First-principles data

When the (Cl_O + Zn_Cu) complex in cuprite Cu2O (in its lowest form at each charge) is calculated with DD-r2SCAN (remark: the supercell may bias an open shell's anisotropy; not checked against measurements), the lowest (most negative or least positive) strain derivative of the formation energy among defect orientations, (001) biaxial tension, charge state +1, Fermi level at the valence band maximum is -63 meV/%, the max. slope of formation energy vs. (001) biaxial tensile strain across orientational variants of the defect, q = +1, E_F = VBM is 14 meV/%, the strain sensitivity of the defect formation energy under [110] uniaxial tensile stress, signed minimum over orientations (q = +1, Fermi level at VBM) is -19 meV/% and the max. dE_f/dε over orientations (uniaxial stress ∥ [110], tensile ε > 0, q = +1, E_F = E_VBM) is 8 meV/%.
When F⁻-induced Ti–O bond scission in the TiO2 model cluster Ti(OH)3-OTi(OH)3 in water (2 further explicit waters, etchant at 1 mol/L, a path on which the metal first binds the new group) is calculated with ωB97M-V/SMD//B3LYP-D4 (remark: this method missed its lab check; the metal has fewer neighbors than in many solids, so may react far more easily than its film; the metal may hold too few waters; ωB97M-V's barriers on metals are below measured ones; forms with a further bridge, which can be much lower, were left out), the gas-phase electronic term ΔE‡_gas of the Gibbs energy of activation at 25 °C is 0.2 kJ/mol, the continuum solvation contribution to the Gibbs energy of activation at 25 °C is 47.6 kJ/mol, the zero-point correction to the Gibbs free energy barrier at 25 °C is -7.6 kJ/mol, the thermal enthalpy contribution to the Gibbs free energy of activation at 25 °C is -2.1 kJ/mol and the −TΔ‡S (25 °C) is 3.3 kJ/mol.
We ran HSE06+D3(BJ) on O_i near the a-Al2O3/1L-MoS2 interface (2.1 Å into the amorphous Al2O3 from interface 1, bonded to 1 Al + 1 O at charge +2, bonded to 2 Al + 1 H at charge -2) (remark: one site in one model) and found that its total spin magnetization in charge state 0 is 0.00 μ_B, its distance from the O atom to its nearest bonded neighbour, O, charge state 0 is 1.495 Å and its intrinsic atomic orbital charge, O atom, q = 0 is -0.52 e.
When Al(N(CH3)3) adsorbed on Al-terminated NiAl(100) is calculated with rev-vdW-DF2 (remark: this method missed its lab check), the formation energy (reference phases: Al(s), CH4(g), NH3(g), H2(g)) is 0.90 eV.
When the wet-etch hydrolysis of the Si-N bond in the nitride cluster model Si(NHSiH3)2F-NHSiH3 of silicon nitride by water with acetic acid help (3 further explicit waters, etchant at 1 mol/L, associative path) is calculated with r2SCAN-D4/SMD//B3LYP-D4 (remark: this method missed its lab check), the fourth transition-state free energy with respect to infinitely separated reactants (silicon–nitrogen bond cleavage, 25 °C) is 11.2 kJ/mol and the product-complex free energy at 25 °C, referenced to the free reactants is -13.4 kJ/mol.
When Pb on Ta's site in Ta3N5 in Cmcm (on the 8f site with 6 N neighbours at a mean 2.09 Å) is calculated with HSE06, the shortest Pb–N bond length, q = +3 is 2.11 Å, the Pb dopant offset from the lattice site at q = +3 is 1.79 Å, the shortest Pb–N bond length, q = -1 is 2.07 Å, the Pb dopant offset from the lattice site at q = -1 is 0.13 Å, the shortest Pb–N bond length, q = -3 is 2.18 Å and the Pb dopant offset from the lattice site at q = -3 is 0.26 Å.
When the reaction SiH3Cl* → SiH2Cl* + H* on Si-terminated TaSi2(10-12) precovered with 3.9 N(CH3)2 per nm² (1.53 nm² cell) is calculated with harmonic transition-state theory on rev-vdW-DF2 (remark: this method missed its lab check on clean surfaces' barriers; a pose with a barely broken bond is lower; an adsorbed state may be short-lived; the saddle has no imaginary mode on a rigid slab; the layer rearranges into a higher form than its reference, and a lower one may exist), the decadic logarithm of the forward rate coefficient in s⁻¹ at 200 °C is 10.3, the decadic logarithm of the forward rate coefficient in s⁻¹ at 300 °C is 10.4 and the decadic logarithm of the forward rate coefficient in s⁻¹ at 400 °C is 10.5.
We ran HSE06 on C on N's site next to C on N's site in BN in F-43m (charge +1, spin 1/2, about C2v symmetry, nucleus: N with 4 B at 1.51 to 1.59 Å, 2.74 Å from the atom with the most spin, mean of 4 alike) and found that its net p-electron spin within the atom's projector augmented-wave sphere is 0.017 electrons.
When the gas-phase protolysis TaH(NH2)2Cp2 + NH3 → Ta(NH2)3Cp2 + H2 is calculated with transition-state theory with Eckart tunneling on r2SCAN-D4//ωB97X-D3(BJ) (remark: the same calculation in ωB97M-V missed its lab check on rates), the log₁₀[k_∞(100 °C)/(cm³ molec⁻¹ s⁻¹)] is -23.9, the log₁₀[k_∞(200 °C)/(cm³ molec⁻¹ s⁻¹)] is -21.8, the log₁₀[k_∞(300 °C)/(cm³ molec⁻¹ s⁻¹)] is -20.3 and the log₁₀[k_∞(400 °C)/(cm³ molec⁻¹ s⁻¹)] is -19.2.
We ran LAK ΔSCF on r2SCAN geometries on an O atom (neighbours Ga at 1.83 Å (which has 4 O), Ga at 2.01 Å (5 O), Ga at 2.10 Å (5 O); 2.22 Å from the defect) at an O vacancy (charge +2; the missing O was bonded to 3 Ga; nearest metals Ga at 1.8 Å, Ga at 2.5 Å, Ga at 2.5 Å, Ga at 2.5 Å and Ga at 3.1 Å) in amorphous Ga2O3 (remark: not checked against measurements; a learned potential made the glass; includes a lasting rearrangement of the glass; without the cell's charged background, about 0.2 eV higher per unit of positive charge) and found that its O 1s core-level binding energy shift relative to the O average in the defect-free film is 0.08 eV.
When rutile-phase TiO2 containing 1 Zn and 2 Ta in place of Ti atoms per 16 formula units (lowest arrangement found, stress-free, space group Cm, the ideal rutile cell's axes a ≤ b, single domain at 0 K and fixed strain) is calculated with PBEsol (remark: the same calculation in r2SCAN+rVV10 missed its lab check; the rutile cell can't hold a distortion that may lower it; functionals disagree on how polar it is; seems to include a switch that may be irreversible; the cell is polar, so this may be a frozen ferroelectric's response; undoped rutile TiO2 comes out much too soft), the effective dielectric constant along the c axis over a ±1 MV/cm field range is 313, the field-induced polarisation along c at 1 MV/cm, stiffer sense is 14.38 μC/cm2, the stored energy density U for a 1 MV/cm field in the less polarizable sense of the c axis is 6.46 J/cm³, the induced polarization P_ind at E = 1 MV/cm (along c, softer polarity) is 40.90 μC/cm2 and the capacitive energy density at a c-axis field of 1 MV/cm (dielectrically softer polarity) is 10.82 J/cm³.
When an O vacancy holding one H in amorphous In-Si oxide (In:Si = 14:1) (mean over sites) is calculated with DD-PBE0 (remark: a learned potential made the glass; not checked against measurements; only 6 of 12 sites gave a value), the insertion energy per H into the vacancy from H2 gas, empty charge state 0, filled charge state +1, E_F = CBM (negative means favourable) is -0.27 eV.
When an unsupported 6-cation-layer (111) slab cleaved from ferroelectric o-ZrO2 (Pca21) (polar axis c, with 1 × (OH⁻ added on the positive face and H⁺ added on the negative face), doped with 1 Ge for Zr per 46 Å² cell, dopants in the outermost cation layer at the polarization's positive face) is calculated with r2SCAN on r2SCAN+rVV10 geometries (remark: not checked against measurements), the Ge dopant formation energy with rutile GeO2 as source and monoclinic ZrO2 as sink is 0.492 eV per Ge.
When the (Sn_Ga + V_As) complex in zinc-blende GaAs in F-43m (in its lowest form at each charge) is calculated with HSE06 (remark: it may have changed its form), the E_f(ε) − E_f(0) for charge state q = 0, biaxial strain ε = -2% in the (001) plane, most favorable orientation is -466 meV.
We ran HSE06 on r2SCAN geometries on an O atom (neighbours Ga at 1.88 Å (which has 4 O), Ga at 2.01 Å (4 O), Zn at 2.07 Å (4 O), In at 2.24 Å (5 O); 2.52 Å from the defect) at an O vacancy (charge +2; the missing O was bonded to 2 Ga and 1 Zn; nearest metals Ga at 1.8 Å, Zn at 1.9 Å, Ga at 2.7 Å, Ga at 2.7 Å and Ga at 3.4 Å) in amorphous In-Ga-Zn-O (In:Ga:Zn = 2:1:1) (remark: such values missed their lab check; a learned potential made the glass) and found that its ¹⁷O quadrupolar coupling constant C_Q is 3.41 MHz and its η (EFG) is 0.58.
When the gas-phase protolysis TaCp(CO)4 + PH3 → Ta(PH2)(CO)4 + CpH is calculated with transition-state theory with Eckart tunneling on ωB97M-V//ωB97X-D3(BJ) (remark: this method missed its lab check on rates), the log10 of the per-collision reaction probability at 100 °C in the high-pressure limit is -35.7, the log10 of the per-collision reaction probability at 200 °C in the high-pressure limit is -29.1, the log10 of the per-collision reaction probability at 300 °C in the high-pressure limit is -24.7 and the log10 of the per-collision reaction probability at 400 °C in the high-pressure limit is -21.7.
We ran LAK on r2SCAN geometries on a Zn atom (neighbours O at 1.92, 1.96 and 1.97 Å; nearest metal Zn at 2.91 Å; 4.09 Å from the defect) at an O vacancy holding one H (charge 0; as H on metal; the missing O was bonded to 1 In and 3 Zn; nearest metals Zn at 1.9 Å, Zn at 2.2 Å, Zn at 2.2 Å, In at 2.7 Å and Zn at 3.1 Å) in non-crystalline In-Zn oxide of metal composition In:Zn = 1:5 (remark: a learned potential made the glass; it may ionize in a larger cell; this form is never the stable one in HSE06) and found that its s contribution to the local spin moment in the PAW sphere is 0.035 electrons, its α minus β p-electron population in the atom's PAW sphere is 0.038 electrons and its atomic d spin population ρ_d within the PAW radius is 0.008 electrons.
We ran HSE06 on r2SCAN geometries on an H atom (neighbours Ga at 1.64 Å (which has 3 O), In at 2.06 Å (5 O); nearest O at 2.52 and 2.70 Å) at an O vacancy with one H 2.8 Å away (charge 0; as H on metal; the missing O was bonded to 2 In, 1 Ga and 1 Zn; the metals nearest to the vacant site are In at 1.2 Å, Zn at 1.9 Å, Ga at 2.5 Å, In at 3.2 Å and Zn at 3.4 Å) in amorphous In-Ga-Zn-O (In:Ga:Zn = 1:3:6) (remark: a learned potential made the glass; it may ionize in a larger cell; this form is never the stable one in HSE06) and found that its s contribution to the local spin moment in the PAW sphere is 0.005 electrons.
We ran HISS on interstitial O in amorphous InGaZnO4 (cooled at 3 K/ps) (at a site where it rests at charge 0 as a peroxide ion, with O bonded to In at 2.19 Å, In at 2.22 Å, Zn at 2.26 Å, and O bonded to Ga at 2.10 Å, Zn at 2.11 Å, Fermi level at the conduction band minimum, against ½O2) (remark: a learned potential made the glass; not checked against measurements, and a related check on crystals missed; one site in one model) and found that its formation energy in charge state -2 is -2.44 eV.
We ran r2SCAN on an O atom (neighbours In at 1.99 Å (which has 4 O), In at 2.02 Å (5 O), Ga at 2.05 Å (5 O); 2.85 Å from the defect) at an O vacancy (charge +2; the missing O was bonded to 1 In and 2 Ga; nearest metals Ga at 2.4 Å, In at 2.5 Å, Ga at 2.5 Å, In at 3.1 Å and Ga at 3.6 Å) in amorphous In-Ga oxide (In:Ga = 1:2) (remark: such values missed their lab check; a learned potential made the glass; includes a lasting rearrangement of the glass) and found that its ¹⁷O quadrupolar coupling constant C_Q is 5.27 MHz and its η (EFG) is 0.60.
When the point defect Br_i in Al3Ni2 in P-3m1 (Br takes a site of Ni and pushes that atom out, under 1 bar of Br2, if no compound forms) is calculated with r2SCAN+rVV10 on rescaled r2SCAN geometries (remark: not checked against measurements; the lowest interstitial has a host atom off its site, which may take a high barrier to reach), the log₁₀ c_eq (dissolved Br atoms per host atom, T = 100 °C) is -47.5, the log₁₀ c_eq (dissolved Br atoms per host atom, T = 400 °C) is -28.2 and the log₁₀ c_eq (dissolved Br atoms per host atom, T = 800 °C) is -19.2.
When Na+Al co-substituted ZnO in the zinc blende structure (cation site fractions: Na 8.33%, Al 8.33%) (stress-free, one quasi-random Zn40Na4Al4O48 cell) is calculated with r2SCAN+rVV10, the mean net Bader charge of Zn is 1.28 e, the mean net Bader charge of Al is 2.56 e, the mean net Bader charge of Na is 0.85 e and the mean net Bader charge of O is -1.35 e.
When the surface reaction SiHCl3* → SiHCl2* + Cl* on CsCl-type RuSi (110), Ru/Si-terminated, carrying 12.3 O per nm² beforehand (0.97 nm² cell) is calculated with r2SCAN+rVV10//rev-vdW-DF2 (remark: the same calculation in rev-vdW-DF2 missed its lab check on clean surfaces' barriers; the surface itself rearranges; the layer rearranges into a lower form than its reference; the layer has a lower arrangement that the search missed; the barrier may be too high, as the path starts above the reactants' lowest state; counts from the reactant's rearranged layer; the top may be too high, as its layer is in a higher form than the reactant's; the search may have missed a lower arrangement of the layer; may include a further rebuilding of the surface), the E_a from the adsorbed reactant is 3.15 eV.
We ran RPBE on BeTe in F-43m (in shear on (111) along [-1-12], other stresses relaxed) (remark: not checked against measurements) and found that its shear strain (engineering) at peak stress is 29 %.
We ran r2SCAN+rVV10 on rev-vdW-DF2 geometries on an ordered monolayer of the phosphonic acid C12H27O3P (R-PO(OH)2 → RPO3H* + ½ H2, R = dodecyl) on bare Re(0001) (3.81 molecules per nm², 1 per cell) (remark: this kind of calculation missed its lab check; such changes were mostly too negative) and found that its work function shift relative to the uncoated surface is -2.43 eV.
We ran HSE06 on r2SCAN geometries on an O atom (bonded to 1 Ga and 2 Zn at 1.86 to 2.04 Å) in non-crystalline Ga-Zn oxide of metal composition Ga:Zn = 1:1 (defect-free, quenched sample 4) (remark: such values missed their lab check; a learned potential made the glass) and found that its ¹⁷O quadrupolar coupling constant C_Q is 4.39 MHz.
We ran ωB97M-V/C-PCM//B3LYP-D4 on OH⁻-induced rupture of the Si–Si bond in the model SiGe cluster SiF3-Si(GeH3)3 in water (3 further explicit waters, etchant at 1 mol/L, associative path) (remark: this method missed its lab check) and found that its activation free energy at 25 °C (largest rise from the reactants or any earlier minimum) is 49.7 kJ/mol and its per-bond log10 TST rate (rate in s⁻¹) for 1 M etchant at T = 25 °C is 4.1.
When the (Zr_Hf + H_i) complex in HfO2 in Pca21 (charge +1, C1 symmetry, local vibrational mode: the 3rd highest of 3, a bend or wag of H across its bond to O) is calculated with r2SCAN (remark: may lie within the host's longitudinal optical band), the KE(defect H)/KE(mode) is 0.81 and the fractional contribution to the kinetic energy of the mode from one oxygen atom located 0.97 Å from the defect hydrogen is 0.05.
We ran r2SCAN on r2SCAN+rVV10 geometries on an unsupported 5-cation-layer (111) slab cleaved from ferroelectric o-Hf0.5Zr0.5O2 (Pca21) (polar axis c, Hf and Zr in alternate planes, with 4 HF taken up on each face per 45 Å² cell) (remark: not checked against measurements; some molecules are loosely bound and turn easily; sensitive to the arrangement of H) and found that its vacuum level difference between the polar faces (positive minus negative) is -2.49 eV.
We ran DD-PBE0 on HSE06 geometries on the (S_O + Zr_Si) complex in alpha-quartz SiO2 in P3221 (charge +3, spin 1/2, about C1 symmetry, nucleus: S with 1 O at 1.58 Å and 1 Si at 2.34 Å, part of the defect and with the most spin) (remark: the sign means little, as η is near 1) and found that its C_Q(³³S) is 38.6 MHz.
We ran LC-ωPBE-D3(BJ)/SMD//B3LYP-D4 with no outer waters on the aqueous equilibrium [Rh(H2O)6]³⁺ + C2H3O2⁻ ⇌ [Rh(C2H3O2)(H2O)5]²⁺ + H2O (ligand, in any protonation state: acetate) (remark: the same calculation in ωB97M-V/SMD missed its lab check; the method's mean absolute error on like measurements is 10.4 log units) and found that its log10 of the stability constant at 25 °C is 17.6.
We ran transition-state theory on HSE06-D3(BJ)//r2SCAN+rVV10 on the reaction N2H4(g) → N2H3* + H* (dissociative adsorption; N2H3 goes to the In rest atom and H to the In adatom) at an adatom and the nearest rest atom (bare In and bare In) on clean InN(0001) surface with indium adatoms in a (2×2) arrangement (1.30 nm² cell) (remark: r2SCAN+rVV10 missed its lab check on barriers; a structure isn't fully relaxed; its electronic state is in doubt; the surface has already gained unpaired spins) and found that its base-10 logarithm of the rate constant (s⁻¹) at 400 °C, with the adsorbed state as the initial state is 3.6, its base-10 logarithm of the rate constant (s⁻¹) at 550 °C, with the adsorbed state as the initial state is 5.4 and its base-10 logarithm of the rate constant (s⁻¹) at 700 °C, with the adsorbed state as the initial state is 6.6.